DFT results

1. tetragonal Pb₂CsCl₅, point defect Hᵢ: r2SCAN, against HSE06's band edges depth of the hydrogen interstitial donor level below the conduction band edge 1.87 eV, acceptor ionization energy ΔE_A from the valence band edge 2.96 eV, min(E_T − E_V, E_C − E_T) for the deepest defect level 1.87 eV
2. 10^19.5 cm⁻³ Be-doped GaSb from growth at 400 °C and anion share 0.4: VASP (PBEsol with hybrid band edges) log10 hole carrier concentration (cm-3) 19.50, log10 of the number of compensating elementary charges per cm³ 14.32, thermodynamic supersaturation 0.0953 eV